Computed values

According to PBEsol, CrZr₂HfF₁₂ (#166) (+3.6% biaxial (0001) strain at constant perpendicular cell length) has a theoretical band gap of 0.0 eV. At the GW (G0W0 from PBEsol) level, GaAlB₂N₄ (#38) (+2% axial strain in the [001] direction) shows a theoretical band gap of 4.2 eV.